Computed values

crystal	space group	theory	remark	result
Zn$_2$SnO$_4$ (101) [spinel (111)]/CaO$_2$H$_2$ (0001) heterointerface	-	r2SCAN+rVV10 with HSE06 band edges	-	VBO (Zn$_2$SnO$_4$ relative to CaO$_2$H$_2$) 1.51 eV; CBO (Zn$_2$SnO$_4$ relative to CaO$_2$H$_2$) -1.82 eV
hexagonal CdSe (11$\bar{2}$0) on BAs (110)	-	r2SCAN+rVV10	-	work of separation 0.464 J/m²; smallest cross-interface atomic separation 2.06 Å; interfacial dipole energy -0.515 eV
Al (111) on Y$_2$C (0001)	-	r2SCAN+rVV10	-	work of separation 2.38 J/m²; smallest cross-interface atomic separation 3.05 Å; contact potential difference V$_{CPD}$ 0.0250 eV
cubic ZnS (111)B on CaF$_2$ (111), coincidence cell 4	-	r2SCAN+rVV10	-	work of separation 0.633 J/m²; smallest cross-interface atomic separation 1.92 Å; interfacial dipole energy -0.164 eV
ZrSSe on Mo0.25W0.75Te2	-	r2SCAN+rVV10 with HSE06 band edges	unreliable, as it has next to no gap; this method failed a lab check: barrier for holes	VBO (Mo$_{0.25}$W$_{0.75}$Te$_2$ relative to ZrSSe) 1.34 eV
La$_2$Zr$_2$O$_7$ (110)/SrMg$_2$As$_2$ (0001) heterointerface	-	r2SCAN+rVV10 with HSE06 band edges	-	VBO (La$_2$Zr$_2$O$_7$ relative to SrMg$_2$As$_2$) -3.45 eV; CBO (La$_2$Zr$_2$O$_7$ relative to SrMg$_2$As$_2$) 0.241 eV
Pbam Bi2Al4O9(100) on I-4 Cu2ZnGeTe4(001)	-	r2SCAN+rVV10	-	work of separation 0.721 J/m²; smallest cross-interface atomic separation 1.80 Å; interfacial dipole energy -1.88 eV
ScZrN$_2$	R$\bar{3}$m, no. 166	DFT (r2SCAN)	-	shear modulus μ 174 GPa; elastic modulus 419 GPa
Ga$_2$AsP (001) [zincblende (100)] on CdCN$_2$ (01$\bar{1}$2)	-	r2SCAN+rVV10	-	work of separation 0.789 J/m²; smallest cross-interface atomic separation 2.04 Å; interfacial dipole energy 0.696 eV
I4mm Pb2ZrTiO6(110) [perovskite (100)] on P42/nmc ZrO2(001)	-	r2SCAN+rVV10	-	work of separation 1.54 J/m²; smallest cross-interface atomic separation 1.94 Å; interfacial dipole energy -1.24 eV
calcium-ferrite-type CaGa2O4	Pnma	HSE06 with spin-orbit coupling where it matters, over all directions	-	electron effective mass m* 0.32 m_0
Fe$_5$CoGa$_2$	Pbam, no. 55	DFT (r2SCAN)	-	heat of formation -0.1 eV/atom